{"compound": "cubic In₃GaP₄", "space_group": "P4̄3m", "system": "under uniaxial strain of -2% in the [111] direction", "method": "DFT (PBEsol)", "volume [Å³/atom]": 23.7}
{"compound": "trigonal Cd₄Hg₂STe₅", "space_group": "P3m1", "system": "under uniaxial strain of -1% in the [0001] direction", "method": "Stillinger-Weber (force field)", "volume [Å³/atom]": 32.1}